Calculated properties

Sc3Cu2AgSe6 [P-31m] was studied in PBEsol (remark: doubtful: the cell and its end members may not have kept one structure), where its enthalpy of mixing ΔH_mix from the P-3m1 end members ScCuSe2 and ScAgSe2 equals 16.79 meV/atom.